## alpha-As2Te3, Ta-for-As substitution, on the 4i site with 6 Te neighbours at a mean 2.87 Å
HSE06 results
remark: this charge state isn't settled
Ta–As nearest-neighbour bond length for charge -3: 2.57 Å
off-center displacement of Ta (charge state -3): 0.70 Å